Computed values

Calculations on MgGeSeCl2 [P3m1] with r2SCAN meta-GGA yield a formation enthalpy of -1.4 eV/atom. Calculations on La2Th3Ge5 [R-3m] with r2SCAN meta-GGA yield a formation enthalpy of -0.8 eV/atom.